Calculated properties

formula	symmetry	case	functional	unit-cell edge length a [Å]	cell parameter along the c axis [Å]	calculated density [g/cm^3]	mean NN distance [Å]	shortest bond length from N to its first coordination sphere [Å]	d_max from N to its first coordination shell [Å]
GaBNSb	R3m	at 9 GPa	PBEsol	3.379	16.98	6.418	1.819	1.531	1.531